At the r²SCAN level, ZnAl<sub>6</sub> (No. 63) shows a real part of the dielectric function at 633 nm of -56 and an imaginary part of the relative permittivity at 633 nm of 23. According to r2SCAN+rVV10, C<sub>19</sub>H<sub>12</sub>N<sub>2</sub>O<sub>2</sub> (No. 20) has an energy separation between the two highest valence bands of 0.00 eV. At the r2SCAN+U+rVV10 level, ordered Cs<sub>0.5</sub>Na<sub>0.5</sub>FeBr<sub>4</sub> (No. 2) shows an enthalpy of formation of -1.1 eV/atom. At the r2SCAN+rVV10 level, ordered Hg<sub>0.5</sub>Cd<sub>0.5</sub>Te<sub>0.5</sub>Se<sub>0.5</sub> (No. 160) shows an interband imaginary permittivity ε″ at 0.5 eV of 2.2, an interband imaginary permittivity ε″ at 0.75 eV of 2.2, an interband imaginary permittivity ε″ at 1 eV of 2.2, an interband imaginary permittivity ε″ at 1.25 eV of 2.2, an interband imaginary permittivity ε″ at 1.5 eV of 2.4 and an interband imaginary permittivity ε″ at 2 eV of 4.1. At the r2SCAN+rVV10 shifted to the HSE06 gap level, KNaY2Cl8 (P2/m) shows an optical absorption edge at 1 μm⁻¹ (direct transitions only) of 6.35 eV, a theoretical blueshift of the absorption onset from the bandgap of 0.78 eV, an optical absorption edge at 10 μm⁻¹ (direct transitions only) of 6.47 eV, a direct absorption coefficient at 589 nm of 0.00 per μm and an ideal solar cell efficiency η (thickness L = 0.5 μm, direct absorption) of 0.0 %. According to r²SCAN, Mg<sub>2</sub>Ni<sub>2</sub>Cu (No. 127) has a Ni 3d partial density of states at the Fermi level per eV per Ni atom of 0.28 and a Cu 3d partial density of states at the Fermi level per eV per Cu atom of 0.064. According to r2SCAN shifted to the HSE06 gap, Ra<sub>2</sub>CrN<sub>3</sub> (No. 2) has a refractive index n at 11° from [100] (λ = 589 nm) of 2.50, a refractive index n at 40° from [010] (λ = 589 nm) of 2.88 and a n(589 nm) at 43° from c of 3.03. At the r2SCAN+rVV10 shifted to the HSE06 gap level, C<sub>10</sub>H<sub>7</sub>ClN<sub>4</sub> (No. 2) shows a static index of refraction (electronic only) of 1.91, a high-frequency dielectric constant ε<sub>∞</sub> of 3.64, a RI at 589 nm of 1.99, a long-wavelength birefringence of 0.568, a birefringence (λ = 589 nm) of 0.675 and an Abbe number of 15.